Calculations on TaNbCSn (No. 164) (on the lattice of VNbCSn) with DFT (PBEsol) yield a D(E) averaged from about 0.2 eV below to about 0.2 eV above EF of 0.386 states/eV per atom. With DFT (r2SCAN), we obtain for NbSn (No. 198) a D(E) averaged from about 0.2 eV below to about 0.2 eV above EF of 0.430 states/eV per atom.